With bond-order (force field), we obtain for tetragonal Cd2ZnTe3 in I-4m2 (uniaxially strained by -3% along [001], zero transverse strain) a wavenumber of the lowest-lying optical phonon at the Brillouin zone centre (negative if imaginary) of 59.94 1/cm.
Calculations on InB2N2P in Cm with PET-OMat-S (machine-learned potential) yield a wavenumber of the lowest-lying optical phonon at the Brillouin zone centre (negative if imaginary) of -52.52 1/cm.
With PET-OMAD-S (machine-learned potential), we obtain for tetragonal ordered Sn0.0625Ge0.0625Si0.875 in P-42m a wavenumber of the lowest-lying optical phonon at the Brillouin zone centre (negative if imaginary) of 75.72 1/cm.
Calculations on TlBiS2 in R-3m with DFT-PBEsol yield a wavenumber of the lowest-lying optical phonon at the Brillouin zone centre (negative if imaginary) of 42.85 1/cm.
With PET-OMAD-S (machine-learned potential), we obtain for tetragonal ordered Mg0.2Cd0.8S0.8Se0.2 in I-4m2 a wavenumber of the lowest-lying optical phonon at the Brillouin zone centre (negative if imaginary) of 35.40 1/cm.
Calculations on orthorhombic Sr2PdO3 in Immm (uniaxially strained by +2% along [001], zero transverse strain) with DFT (r2SCAN) yield a wavenumber of the lowest-lying optical phonon at the Brillouin zone centre (negative if imaginary) of -120.8 1/cm.
Calculations on tetragonal bismuth scandate in P4mm (pressurized to 4 GPa) with MACE-MPA-0 (machine-learned potential) yield a wavenumber of the lowest-lying optical phonon at the Brillouin zone centre (negative if imaginary) of -112.8 1/cm.
Calculations on KAgI2 in P-3m1 with SCAN yield a wavenumber of the lowest-lying optical phonon at the Brillouin zone centre (negative if imaginary) of -36.76 1/cm.